Computed values

[DFT-r2SCAN] cubic Rh in #225, vacancy-trapped iodine, I in 12-fold Rh coordination: shortest iodine-rhodium distance = 2.75 Å, off-centre distance of iodine from the closest ideal rhodium site (vacated) = 0.00 Å